First-principles data

## Hf₃SnN₂ [P6₃/mmc], (101̄1) facet
DFT-r2SCAN results
surface energy: 1.63 J/m^2

## Ba₂RhO₄ [I4/mmm], (001) facet
DFT-r2SCAN results
ΔE_ads of undissociated H₂ at the r²SCAN level: -0.15 eV

## CoNi₂Zn [P4/mmm]
DFT-r2SCAN results
maximum atomic magnetic moment μ_max: 2.09 Bohr magnetons
μ_0M: 0.00 T
magnitude of the spin polarization at the Fermi level: 0.00 %
energy advantage of parallel spin alignment over the best alternative arrangement: -11 meV per magnetic atom

## Pt₄In [P4/m]
DFT-r2SCAN results
magnetic moment: 0.00 μB/atom